compound  space group  case  theory  remark  result
CaZnP  C2/m  -  HSE  -  conduction-band effective mass 0.48 m_0
Ag3Cu2InSn2  Pm  Cd substituting for Ag (next to 2 Ag, 4 Cu, 2 In and 3 Sn), 1 in 12  HISS  doubtful: it relaxed to a cell whose proportions differ from the given one's by over 8%  D(E) averaged from about 0.4 eV below to about 0.4 eV above E$_{F}$ 0.242 states/eV per atom
LaScSe$_{2}$  -  film with its surfaces parallel to the (11-20) planes, ~12 Å thick, indexed on the ordered crystal's axes, outermost La replaced by Y  HSE  -  calculated VBM–CBM gap 0.00 eV
MgInAl  No. 129  (100) surface plane, d$_{slab}$ = 9.3 Å  HSE  -  calculated VBM–CBM gap 0.00 eV
Cr3Si-type Nb$_{3}$Rh  -  Co on the Nb site, 1 of 24 replaced  r²SCAN  -  unit-cell edge length a 5.122 Å; mean dopant–neighbour distance over the 14 closest atoms 2.940 Å; volume change per atom -1.531 %
RbCuTe$_{3}$  No. 15  Zn on the Cu site, 1 of 6 replaced  r2SCAN+SOC  doubtful  D(E) averaged from about 0.4 eV below to about 0.4 eV above E$_{F}$ 0.347 states/eV per atom
MoIr$_{2}$Al$_{8}$  No. 71  neutral O interstitial, cell size N$_{atoms}$ = 44  r²SCAN  -  maximum displacement of a host atom from its unrelaxed position 0.285 Å
Cu3Au-type Ni$_{3}$Sn  -  Re on the Sn site, 1 of 8 replaced  GGA-PBEsol  -  D(E) averaged from about 0.4 eV below to about 0.4 eV above E$_{F}$ 0.668 states/eV per atom
In$_{3}$GaSe$_{3}$S  No. 6  -  r2SCAN+D3(BJ)  -  formation energy -0.68 eV per atom
LaY$_{4}$  No. 166  neutral La vacancy, yttrium-rich, 35 atoms/cell  r²SCAN  -  formation enthalpy 1.91 eV
MgLaSn  No. 194  Al on the Sn site, 1 of 12 replaced  SG4  doubtful: it includes the strain energy of another functional's geometry  ΔE$_{sub}$ 1.16 eV
α-Pt$_{2}$Si  -  Re on the Si site, 1 of 8 replaced  MACE-MPA-0 (machine-learned potential)  doubtful: it relaxed to a cell whose proportions differ from the given one's by over 8%  ΔE$_{sub}$ 3.74 eV
YAu$_{2}$  No. 139  (001) surface plane, d$_{slab}$ = 4.5 Å  DFT-LDA  doubtful: it includes the strain energy of another functional's geometry  surface energy γ 1.48 J/m2
ilmenite-type ZnSnO$_{3}$  No. 148  -  r²SCAN  -  formation energy -1.72 eV per atom
TaWMoP$_{3}$  No. 187  Nb on the Ta site (site 1 of 2), 1 of 6 replaced  SCAN+rVV10  -  D(E) averaged from about 0.4 eV below to about 0.4 eV above E$_{F}$ 0.412 states/eV per atom
SrMg$_{2}$O$_{3}$  No. 71  (010) surface plane, d$_{slab}$ = 8.3 Å  r²SCAN  -  calculated VBM–CBM gap 3.25 eV